Calculated properties

Within r2SCAN, Li4O6TeZn [No. 5] is found to have a nearest neighbours (Te–O) of 1.93 Å, a nearest neighbours (Li–O) of 2.08 Å and a nearest neighbours (Zn–O) of 2.08 Å.
Within r²SCAN+rVV10, CrS4Te [No. 10] is found to have a nearest neighbours (Cr–S) of 2.39 Å and a nearest neighbours (Te–S) of 2.55 Å.
Within r2SCAN, Cu2Si2Y [No. 129] is found to have a nearest neighbours (Cu–Si) of 2.33 Å and a nearest neighbours (Y–Si) of 3.04 Å.
Within r²SCAN+rVV10, Ba8Bi3PBr4 [R-3m] is found to have a nearest neighbours (Ba–P) of 3.26 Å, a nearest neighbours (Ba–Bi) of 3.41 Å and a nearest neighbours (Ba–Br) of 3.49 Å.
Ce3PuSe8Tl4 [No. 166] was studied in r²SCAN+rVV10, where its nearest neighbours (Pu–Se) equals 2.94 Å, its nearest neighbours (Ce–Se) equals 2.98 Å and its nearest neighbours (Tl–Se) equals 3.31 Å.
Within r²SCAN+rVV10, Mo3S6Se2W [No. 156] is found to have a nearest neighbours (Mo–S) of 2.41 Å, a nearest neighbours (W–S) of 2.41 Å and a nearest neighbours (Mo–Se) of 2.51 Å.
Within r2SCAN, Cr5MoRh6 [No. 10] is found to have a nearest neighbours (Cr–Cr) of 2.63 Å, a nearest neighbours (Cr–Rh) of 2.65 Å and a nearest neighbours (Mo–Rh) of 2.65 Å.
Within r2SCAN, Al3Pt4Sc2 [No. 64] is found to have a nearest neighbours (Pt–Al) of 2.47 Å and a nearest neighbours (Sc–Pt) of 2.96 Å.